Crystal; Space group; Theory; Bulk modulus B_0 [GPa]
TaWNiAl; F-43m; DFT-r2SCAN; 201